Na2HfSnSe4 [P2/m, monoclinic]; r²SCAN+rVV10; density of states at the Fermi level: 0.035 per eV per atom
Sr2In7Si [P-4m2, tetragonal]; DFT (r2SCAN); density of states at the Fermi level: 0.22 per eV per atom
Pt3AuZn8 [I4/mmm]; DFT (r2SCAN); density of states at the Fermi level: 0.30 per eV per atom
Hf2Fe3Si4 [Cmce, orthorhombic]; DFT (r2SCAN); density of states at the Fermi level: 0.40 per eV per atom
Fe4RhPd [F-43m, cubic]; DFT (r2SCAN); density of states at the Fermi level: 0.48 per eV per atom
Ti2PdPt3 [Cmmm, orthorhombic]; DFT (r2SCAN); density of states at the Fermi level: 0.54 per eV per atom
ScCu2Ge2 [P4/nmm, tetragonal]; DFT (r2SCAN); density of states at the Fermi level: 0.30 per eV per atom
ZrTa5Ru6 [P2/m, monoclinic]; DFT (r2SCAN); density of states at the Fermi level: 0.62 per eV per atom